ZrSiC2 [P3m1] by PET-MAD-S 1.6 (machine-learned potential) → volume per atom 13.4 Å³ per atom
NbMoN2 [P6_3/mmc], ε_[0001] = +0.8%, uniaxial by PBE → mean lateral strain ε_lat -0.179 %
NaMnRuO4 [P4_322] by PBE+U → enthalpy of formation -1.75 eV/atom
LuIn2GaO6 [R3] by PBE → volume per atom 12.5 Å³ per atom
NaLiO8Cl2 [Amm2], +2.4% equibiaxial strain in (100) by HSE03 → calculated band gap 7.05 eV
In2Ga3AlN6 [Cm], +1.5% biaxial strain in the (100) plane by BLYP → hole effective mass (harmonic mean over directions) 0.357 m₀
Na2FeO4 [Cmcm] by r2SCAN → magnetic moment 0.29 Bohr magnetons per atom
SrSbBr [Fdd2], on the lattice of BaSbBr by PBEsol (remark: doubtful: the gap is so narrow that the bands may be crossed or inverted) → calculated band gap 0.14 eV